{"formula": "Ca5Te4S", "sg": "R-3m", "xc": "r2SCAN+rVV10", "V/N [Å³ per atom]": 30.0}
{"formula": "MnFe3GeTe2", "sg": "P63/mmc", "xc": "r²SCAN", "ρ [g cm⁻³]": 7.12, "energy relative to the most stable decomposition products [meV atom⁻¹]": 148, "cohesive energy Ec [eV/atom]": 3.76, "D(EF) [per eV per atom]": 0.41}